Calculated properties

We ran BLYP on AuSr2O2Br (R-3m, No. 166) (remark: doubtful) and found that its directional harmonic mean hole mass ⟨1/m_h*⟩⁻¹ is 6.938 m0.

We ran r2SCAN+rVV10 on ZrMoSe4 (Pmmn) and found that its DOS within ~0.4 eV of E_F is 0.538 states/eV per atom.

When SnMo2CGe2 (I-4m2) is calculated with r²SCAN, the heat of formation is 0.47 eV atom⁻¹.

We ran HSE06 on ordered InP0.2As0.4Sb0.4 (Imm2, No. 44) and found that its calculated bandgap energy is 0.29 eV.

When NbInMg2O6 (R3, No. 146) is calculated with HISS, the electron effective mass m* is 1.20 m0.

When CsSbO2 (C2/c, No. 15) is calculated with HSE06, the calculated smallest direct gap is 3.427 eV.

When CuCsTe (P-6m2, No. 187) is calculated with LDA, the atomic volume is 30.8 Å^3/atom.

When AuAgLa2O6 (Pm, No. 6) is calculated with PBEsol, the polycrystalline P-wave velocity is 4.824 km/s, the polycrystalline shear wave velocity is 2.542 km/s and the Θ_D (elastic) is 345.0 K.